Calculated properties

## borosilicate glass with 4 B per 15 Si and one extra Li atom, q = +1, mean over supercells
r²SCAN results
remark: the glass is a bond-switching model
Bader charge of Li (at the start of migration): 0.92 e
net spin moment (at the start of migration): 0 μB
distance from Li to its nearest atom (at the start of migration): 1.94 Å
strain energy of the glass (at the start of migration): 0.52 eV

## one lithium atom on free-standing monolayer 1H-WS₂ with one tungsten vacancy, in its adsorbed configuration
r²SCAN+rVV10 results
Bader charge of Li: 0.89 e
Hirshfeld moment of Li: 0.00 μB
net spin moment: 1 μB
shortest Li-S distance: 2.27 Å

## an extra Li atom in amorphous SrTiO3, charge +1, mean over cells
r²SCAN results
remark: a learned potential made the glass
Bader charge of Li (at the transition state of migration): 0.89 e
net spin moment (at the transition state of migration): 0 μB
distance from Li to its nearest atom (at the transition state of migration): 1.83 Å
strain energy of the glass (at the transition state of migration): 1.39 eV

## a-SiOC with 9% C and no H, with a single Li interstitial, defect charge +1, energetically preferred site of each cell, arithmetic mean over cells
r²SCAN results
remark: the glass is a bond-switching model
Bader charge of Li: 0.92 e
net spin moment: 0 μB